DFT results

DD-r2SCANH gives AgTlI2 (I4/mcm) (at 3 GPa) a calculated lowest direct bandgap of 2.250 eV.